{"compound": "monoclinic CuTe", "space_group": "C2/m, #12", "method": "r²SCAN", "ε2 at 3 eV excluding the intraband (Drude) term": 2.0, "ε2 at 5 eV excluding the intraband (Drude) term": 12}
{"compound": "orthorhombic SrZnAl3", "space_group": "Cmcm, #63", "method": "r²SCAN", "ε2 at 3 eV excluding the intraband (Drude) term": 21, "ε2 at 5 eV excluding the intraband (Drude) term": 4.4}
{"compound": "rhombohedral Lu", "space_group": "R-3m, #166", "method": "r²SCAN", "ε2 at 3 eV excluding the intraband (Drude) term": 13, "ε2 at 5 eV excluding the intraband (Drude) term": 3.3}
{"compound": "orthorhombic Sc6Ag5Au", "space_group": "Cmmm, #65", "method": "r²SCAN", "ε2 at 0.5 eV excluding the intraband (Drude) term": 69, "ε2 at 0.75 eV excluding the intraband (Drude) term": 20, "ε2 at 1 eV excluding the intraband (Drude) term": 8.2, "ε2 at 1.25 eV excluding the intraband (Drude) term": 7.6, "ε2 at 1.5 eV excluding the intraband (Drude) term": 7.3, "ε2 at 2 eV excluding the intraband (Drude) term": 5.6}
{"compound": "orthorhombic Ti3Al", "space_group": "Pmmn, #59", "method": "r²SCAN", "ε2 at 0.5 eV excluding the intraband (Drude) term": 67, "ε2 at 0.75 eV excluding the intraband (Drude) term": 46, "ε2 at 1 eV excluding the intraband (Drude) term": 39, "ε2 at 1.25 eV excluding the intraband (Drude) term": 33, "ε2 at 1.5 eV excluding the intraband (Drude) term": 27, "ε2 at 2 eV excluding the intraband (Drude) term": 24}
{"compound": "trigonal LaGaGe2", "space_group": "P-3m1, #164", "method": "r²SCAN", "ε2 at 0.5 eV excluding the intraband (Drude) term": 46, "ε2 at 0.75 eV excluding the intraband (Drude) term": 28, "ε2 at 1 eV excluding the intraband (Drude) term": 38, "ε2 at 1.25 eV excluding the intraband (Drude) term": 37, "ε2 at 1.5 eV excluding the intraband (Drude) term": 27, "ε2 at 2 eV excluding the intraband (Drude) term": 17}
{"compound": "LaAsTe", "space_group": "P4/nmm", "method": "r2SCAN+rVV10", "ε2 at 3 eV excluding the intraband (Drude) term": 7.0, "ε2 at 5 eV excluding the intraband (Drude) term": 8.9}
{"compound": "D019 Fe3Ge", "space_group": "P63/mmc", "method": "r²SCAN", "ε2 at 3 eV excluding the intraband (Drude) term": 14, "ε2 at 5 eV excluding the intraband (Drude) term": 8.4}
{"compound": "Fe5Ge", "space_group": "P-3m1", "method": "r²SCAN", "ε2 at 3 eV excluding the intraband (Drude) term": 14, "ε2 at 5 eV excluding the intraband (Drude) term": 6.5}
{"compound": "monoclinic MgIrGa4", "space_group": "C2/m, #12", "method": "r²SCAN", "ε2 at 3 eV excluding the intraband (Drude) term": 16, "ε2 at 5 eV excluding the intraband (Drude) term": 8.7}
{"compound": "cubic La7Sb", "space_group": "Fm-3m, #225", "method": "r²SCAN", "ε2 at 0.5 eV excluding the intraband (Drude) term": 169, "ε2 at 0.75 eV excluding the intraband (Drude) term": 106, "ε2 at 1 eV excluding the intraband (Drude) term": 63, "ε2 at 1.25 eV excluding the intraband (Drude) term": 35, "ε2 at 1.5 eV excluding the intraband (Drude) term": 26, "ε2 at 2 eV excluding the intraband (Drude) term": 18}
{"compound": "tetragonal BaMgZnSi2", "space_group": "I-4m2, #119", "method": "r²SCAN", "ε2 at 3 eV excluding the intraband (Drude) term": 19, "ε2 at 5 eV excluding the intraband (Drude) term": 7.1}
{"compound": "tetragonal LaAgBi2", "space_group": "P4/nmm, #129", "method": "r2SCAN+rVV10", "ε2 at 3 eV excluding the intraband (Drude) term": 15, "ε2 at 5 eV excluding the intraband (Drude) term": 7.1}
{"compound": "tetragonal SrMg4Ge2", "space_group": "P42/mnm, #136", "method": "r²SCAN", "ε2 at 0.5 eV excluding the intraband (Drude) term": 36, "ε2 at 0.75 eV excluding the intraband (Drude) term": 21, "ε2 at 1 eV excluding the intraband (Drude) term": 18, "ε2 at 1.25 eV excluding the intraband (Drude) term": 23, "ε2 at 1.5 eV excluding the intraband (Drude) term": 23, "ε2 at 2 eV excluding the intraband (Drude) term": 25}
{"compound": "tetragonal Rh4AuIn5", "space_group": "P4/mmm, #123", "method": "r²SCAN", "ε2 at 3 eV excluding the intraband (Drude) term": 10, "ε2 at 5 eV excluding the intraband (Drude) term": 9.9}
{"compound": "trigonal MgZrSb2", "space_group": "P-3m1, #164", "method": "r2SCAN+rVV10", "ε2 at 0.5 eV excluding the intraband (Drude) term": 16, "ε2 at 0.75 eV excluding the intraband (Drude) term": 22, "ε2 at 1 eV excluding the intraband (Drude) term": 27, "ε2 at 1.25 eV excluding the intraband (Drude) term": 25, "ε2 at 1.5 eV excluding the intraband (Drude) term": 15, "ε2 at 2 eV excluding the intraband (Drude) term": 9.2}
{"compound": "Sr3In8Al3", "space_group": "Immm", "method": "r²SCAN", "ε2 at 0.5 eV excluding the intraband (Drude) term": 79, "ε2 at 0.75 eV excluding the intraband (Drude) term": 61, "ε2 at 1 eV excluding the intraband (Drude) term": 45, "ε2 at 1.25 eV excluding the intraband (Drude) term": 40, "ε2 at 1.5 eV excluding the intraband (Drude) term": 32, "ε2 at 2 eV excluding the intraband (Drude) term": 28}
{"compound": "monoclinic SrPdZrTe3", "space_group": "P21/m, #11", "method": "r2SCAN+rVV10", "ε2 at 3 eV excluding the intraband (Drude) term": 10, "ε2 at 5 eV excluding the intraband (Drude) term": 9.9}
{"compound": "rhombohedral Sc4RuIr2", "space_group": "R-3m, #166", "method": "r²SCAN", "ε2 at 0.5 eV excluding the intraband (Drude) term": 70, "ε2 at 0.75 eV excluding the intraband (Drude) term": 54, "ε2 at 1 eV excluding the intraband (Drude) term": 45, "ε2 at 1.25 eV excluding the intraband (Drude) term": 33, "ε2 at 1.5 eV excluding the intraband (Drude) term": 23, "ε2 at 2 eV excluding the intraband (Drude) term": 13}
{"compound": "Ac2Al3Si", "space_group": "Pmm2", "method": "r²SCAN", "ε2 at 3 eV excluding the intraband (Drude) term": 16, "ε2 at 5 eV excluding the intraband (Drude) term": 6.6}
{"compound": "Sc2AgAl3", "space_group": "P-6m2", "method": "r²SCAN", "ε2 at 0.5 eV excluding the intraband (Drude) term": 99, "ε2 at 0.75 eV excluding the intraband (Drude) term": 31, "ε2 at 1 eV excluding the intraband (Drude) term": 18, "ε2 at 1.25 eV excluding the intraband (Drude) term": 16, "ε2 at 1.5 eV excluding the intraband (Drude) term": 18, "ε2 at 2 eV excluding the intraband (Drude) term": 15}
{"compound": "rhombohedral MgPt4Ga2Al", "space_group": "R-3m, #166", "method": "r²SCAN", "ε2 at 3 eV excluding the intraband (Drude) term": 9.1, "ε2 at 5 eV excluding the intraband (Drude) term": 5.8}
{"compound": "GeVS2", "space_group": "P63/mmc", "method": "r²SCAN", "ε2 at 3 eV excluding the intraband (Drude) term": 8.5, "ε2 at 5 eV excluding the intraband (Drude) term": 15}
{"compound": "Ti5RhIr6", "space_group": "Immm", "method": "r²SCAN", "ε2 at 3 eV excluding the intraband (Drude) term": 30, "ε2 at 5 eV excluding the intraband (Drude) term": 13}